First-principles data

CaPtN (#131) was studied in r2SCAN, where its electron-phonon resistivity at 300 K equals 4.8 micro-ohm cm.